Calculated properties

InGaZnO₄ (amorphous, low density, 5.24 g/cm³), Zn atom (bonded to 3 O; to 4 O without the defect; 2.59 Å from the defect) at an O vacancy holding two H (charge +2; as one H on metal and a hydroxyl; the missing O was bonded to 2 Ga and 1 Zn; nearest metals Ga at 1.9 Å, Ga at 1.9 Å, Zn at 2.6 Å, In at 3.6 Å and Ga at 3.8 Å)
functional: DFT (r2SCAN)
remark: not checked against measurements; a learned potential made the glass; without the cell's charged background, about 0.2 eV higher per unit of positive charge; with the core hole its sign may differ
initial-state contribution to the Zn 1s binding energy shift from the average over Zn atoms in the defect-free film: 0.67 eV
initial-state zinc 1s core-electron binding energy minus that of the same atom without the defect: 0.85 eV

amorphous Ga-Zn oxide (Ga:Zn = 1:5), Zn atom (bonded to 3 O; to 4 O without the defect; 1.70 Å from the defect) at an O vacancy (charge 0; the missing O was bonded to 2 Ga and 1 Zn; nearest metals Ga at 1.4 Å, Ga at 1.6 Å, Zn at 1.7 Å, Zn at 3.3 Å and Zn at 3.4 Å)
functional: DFT (r2SCAN)
remark: not checked against measurements; a learned potential made the glass; with the core hole its sign may differ
initial-state contribution to the Zn 1s binding energy shift from the average over Zn atoms in the defect-free film: 0.77 eV
initial-state zinc 1s core-electron binding energy minus that of the same atom without the defect: 0.92 eV

amorphous indium zinc oxide with an atomic In:Zn ratio of 1:1, Zn atom (bonded to 4 O; 3.52 Å from the defect) at an O vacancy holding one H (charge +1; as H on metal; the missing O was bonded to 1 In and 3 Zn; nearest metals Zn at 1.7 Å, In at 2.2 Å, Zn at 2.4 Å, Zn at 2.5 Å and In at 3.3 Å)
functional: DFT (r2SCAN)
remark: not checked against measurements; a learned potential made the glass; without the cell's charged background, about 0.2 eV higher per unit of positive charge; with the core hole its sign may differ
initial-state contribution to the Zn 1s binding energy shift from the average over Zn atoms in the defect-free film: 0.10 eV
initial-state zinc 1s core-electron binding energy minus that of the same atom without the defect: 0.01 eV

amorphous In-Ga-Zn oxide (In:Ga:Zn = 1:1:2), Zn atom (neighbours O at 1.93, 2.02, 2.02 and 2.03 Å; nearest metal Zn at 2.93 Å; 3.92 Å from the defect) at interstitial H (charge +1; as a hydroxyl; nearest metals Zn at 2.3 Å, In at 2.5 Å, Zn at 2.6 Å, In at 2.7 Å and Zn at 3.2 Å)
functional: DFT (r2SCAN)
remark: not checked against measurements; a learned potential made the glass; without the cell's charged background, about 0.2 eV higher per unit of positive charge; with the core hole its sign may differ
initial-state contribution to the Zn 1s binding energy shift from the average over Zn atoms in the defect-free film: -0.10 eV
initial-state zinc 1s core-electron binding energy minus that of the same atom without the defect: -0.57 eV

a-In–Ga–Zn–O with cation ratio In:Ga:Zn = 3:1:2, Zn atom (bonded to 5 O; 2.51 Å from the defect) at interstitial H (charge -1; as a hydroxyl; nearest metals Zn at 2.4 Å, Zn at 2.4 Å, Zn at 2.5 Å, In at 2.8 Å and In at 2.9 Å)
functional: DFT (r2SCAN)
remark: not checked against measurements; a learned potential made the glass; metals trap two of the electrons, and in HSE06 such forms are almost never as stable as charge +1; without the cell's charged background, about 0.2 eV higher per unit of positive charge; with the core hole its sign may differ
initial-state contribution to the Zn 1s binding energy shift from the average over Zn atoms in the defect-free film: -0.66 eV
initial-state zinc 1s core-electron binding energy minus that of the same atom without the defect: -0.22 eV

a-In–Ga–Zn–O with cation ratio In:Ga:Zn = 4:2:3, Zn atom (neighbours O at 1.91, 1.98, 1.98 and 2.00 Å; nearest metal Zn at 2.80 Å), defect-free, quenched sample 4
functional: DFT (r2SCAN)
remark: not checked against measurements; a learned potential made the glass
initial-state contribution to the Zn 1s binding energy shift from the average over Zn atoms in the defect-free film: 0.31 eV

a-In–Ga–Zn–O with cation ratio In:Ga:Zn = 1:1:4, Zn atom (bonded to 4 O; 3.91 Å from the defect) at an O vacancy (charge +2; the missing O was bonded to 1 In and 3 Zn; nearest metals Zn at 2.0 Å, Zn at 2.3 Å, In at 2.4 Å, Zn at 2.6 Å and Zn at 3.3 Å)
functional: DFT (r2SCAN)
remark: not checked against measurements; a learned potential made the glass; without the cell's charged background, about 0.2 eV higher per unit of positive charge; with the core hole its sign may differ
initial-state contribution to the Zn 1s binding energy shift from the average over Zn atoms in the defect-free film: 0.28 eV
initial-state zinc 1s core-electron binding energy minus that of the same atom without the defect: 0.13 eV

amorphous In-Ga-Zn oxide (In:Ga:Zn = 5:1:3), Zn atom (bonded to 5 O; 3.96 Å from the defect) at an O vacancy (charge +2; the missing O was bonded to 2 In and 2 Zn; nearest metals Zn at 2.3 Å, In at 2.6 Å, Zn at 2.8 Å, In at 2.8 Å and Ga at 3.1 Å)
functional: DFT (r2SCAN)
remark: not checked against measurements; a learned potential made the glass; includes a lasting rearrangement of the glass; without the cell's charged background, about 0.2 eV higher per unit of positive charge; with the core hole its sign may differ
initial-state contribution to the Zn 1s binding energy shift from the average over Zn atoms in the defect-free film: 0.03 eV
initial-state zinc 1s core-electron binding energy minus that of the same atom without the defect: 0.34 eV

amorphous In-Zn oxide (In:Zn = 2:1), Zn atom (bonded to 4 O; to 5 O without the defect; 3.92 Å from the defect) at interstitial H (charge -1; as a hydroxyl; nearest metals In at 2.5 Å, In at 2.8 Å, In at 2.8 Å, In at 3.1 Å and In at 3.4 Å)
functional: DFT (r2SCAN)
remark: not checked against measurements; a learned potential made the glass; metals trap two of the electrons, and in HSE06 such forms are almost never as stable as charge +1; includes a lasting rearrangement of the glass; without the cell's charged background, about 0.2 eV higher per unit of positive charge; with the core hole its sign may differ
initial-state contribution to the Zn 1s binding energy shift from the average over Zn atoms in the defect-free film: 0.28 eV
initial-state zinc 1s core-electron binding energy minus that of the same atom without the defect: 0.78 eV

a-In–Ga–Zn–O with cation ratio In:Ga:Zn = 2:2:1, Zn atom (bonded to 4 O; 2.47 Å from the defect) at interstitial H (charge -1; as a hydroxyl; nearest metals Zn at 2.5 Å, In at 2.7 Å, In at 2.8 Å, Ga at 2.9 Å and Zn at 2.9 Å)
functional: DFT (r2SCAN)
remark: not checked against measurements; a learned potential made the glass; it may ionize in a larger cell; metals trap two of the electrons, and in HSE06 such forms are almost never as stable as charge +1; includes a lasting rearrangement of the glass; without the cell's charged background, about 0.2 eV higher per unit of positive charge; with the core hole its sign may differ
initial-state contribution to the Zn 1s binding energy shift from the average over Zn atoms in the defect-free film: -0.32 eV
initial-state zinc 1s core-electron binding energy minus that of the same atom without the defect: 0.41 eV

amorphous In-Ga-Zn oxide (In:Ga:Zn = 3:1:1), Zn atom (bonded to 4 O; 3.74 Å from the defect) at an O vacancy holding one H (charge -1; as H on metal; the missing O was bonded to 3 In and 1 Ga; nearest metals Ga at 1.7 Å, In at 2.4 Å, In at 2.6 Å, In at 2.9 Å and In at 3.4 Å)
functional: DFT (r2SCAN)
remark: not checked against measurements; a learned potential made the glass; it may ionize in a larger cell; metals trap two of the electrons, and in HSE06 such forms are almost never as stable as charge +1; includes a lasting rearrangement of the glass; without the cell's charged background, about 0.2 eV higher per unit of positive charge; with the core hole its sign may differ
initial-state contribution to the Zn 1s binding energy shift from the average over Zn atoms in the defect-free film: -0.20 eV
initial-state zinc 1s core-electron binding energy minus that of the same atom without the defect: -0.08 eV

amorphous indium zinc oxide with an atomic In:Zn ratio of 1:5, Zn atom (with a share of the trapped electrons; neighbours O at 1.95 and 2.00 Å; nearest metal Zn at 2.42 Å; 1.94 Å from the defect) at an O vacancy holding one H (charge -1; as H on metal; the missing O was bonded to 4 Zn; nearest metals Zn at 1.8 Å, Zn at 1.9 Å, Zn at 2.2 Å, Zn at 2.8 Å and Zn at 3.4 Å)
functional: DFT (r2SCAN)
remark: not checked against measurements; a learned potential made the glass; it may ionize in a larger cell; metals trap two of the electrons, and in HSE06 such forms are almost never as stable as charge +1; without the cell's charged background, about 0.2 eV higher per unit of positive charge; with the core hole its sign may differ
initial-state contribution to the Zn 1s binding energy shift from the average over Zn atoms in the defect-free film: 1.31 eV
initial-state zinc 1s core-electron binding energy minus that of the same atom without the defect: 1.16 eV

amorphous gallium zinc oxide with an atomic Ga:Zn ratio of 1:1, Zn atom (neighbours O at 1.95, 2.05 and 2.15 Å; H at 1.56 Å; nearest metal Ga at 3.05 Å; 1.56 Å from the defect) at an O vacancy holding two H (charge 0; as two H on metals; the missing O was bonded to 2 Ga and 2 Zn; nearest metals Ga at 1.9 Å, Zn at 2.3 Å, Zn at 2.7 Å, Zn at 3.0 Å and Ga at 3.0 Å)
functional: DFT (r2SCAN)
remark: not checked against measurements; a learned potential made the glass; with the core hole its sign may differ
initial-state contribution to the Zn 1s binding energy shift from the average over Zn atoms in the defect-free film: 0.17 eV
initial-state zinc 1s core-electron binding energy minus that of the same atom without the defect: -0.12 eV

amorphous gallium zinc oxide with an atomic Ga:Zn ratio of 5:1, Zn atom (neighbours O at 2.01, 2.01 and 2.15 Å; H at 1.68 Å; nearest metal Ga at 3.06 Å; 1.68 Å from the defect) at interstitial H (charge -1; as H on metal; nearest metals Zn at 1.7 Å, Ga at 1.7 Å, Zn at 3.1 Å, Ga at 3.2 Å and Zn at 3.2 Å)
functional: DFT (r2SCAN)
remark: not checked against measurements; a learned potential made the glass; usually not the lowest form at this charge; includes a lasting rearrangement of the glass; without the cell's charged background, about 0.2 eV higher per unit of positive charge; with the core hole its sign may differ
initial-state contribution to the Zn 1s binding energy shift from the average over Zn atoms in the defect-free film: 0.82 eV
initial-state zinc 1s core-electron binding energy minus that of the same atom without the defect: 0.26 eV

amorphous indium zinc oxide with an atomic In:Zn ratio of 5:1, Zn atom (bonded to 3 O; to 4 O without the defect; 1.71 Å from the defect) at an O vacancy (charge 0; the missing O was bonded to 1 In and 2 Zn; nearest metals In at 1.7 Å, Zn at 1.7 Å, Zn at 2.6 Å, In at 3.5 Å and In at 3.6 Å)
functional: DFT (r2SCAN)
remark: not checked against measurements; a learned potential made the glass; with the core hole its sign may differ
initial-state contribution to the Zn 1s binding energy shift from the average over Zn atoms in the defect-free film: 0.72 eV
initial-state zinc 1s core-electron binding energy minus that of the same atom without the defect: 0.83 eV

a-In–Ga–Zn–O with cation ratio In:Ga:Zn = 1:2:1, Zn atom (bonded to 4 O; to 5 O without the defect; 1.99 Å from the defect) at an O vacancy holding two H (charge +2; as one H on metal and a hydroxyl; the missing O was bonded to 2 In, 1 Ga and 1 Zn; nearest metals Zn at 2.0 Å, Ga at 2.1 Å, In at 2.5 Å, In at 2.9 Å and Ga at 3.2 Å)
functional: DFT (r2SCAN)
remark: not checked against measurements; a learned potential made the glass; without the cell's charged background, about 0.2 eV higher per unit of positive charge; with the core hole its sign may differ
initial-state contribution to the Zn 1s binding energy shift from the average over Zn atoms in the defect-free film: 0.02 eV
initial-state zinc 1s core-electron binding energy minus that of the same atom without the defect: -0.18 eV